Computed values

* Ge4Se3S (space group P-1), C on S's site, an ordered alloy: DD-RSH-CAM nearest-neighbor C-Ge distance (charge state 0) 1.82 Å, Δr(C) from the lattice site, q = 0 0.44 Å, nearest-neighbor C-Ge distance (charge state -1) 2.03 Å, Δr(C) from the lattice site, q = -1 0.32 Å, nearest-neighbor C-Ge distance (charge state -2) 2.01 Å, Δr(C) from the lattice site, q = -2 0.31 Å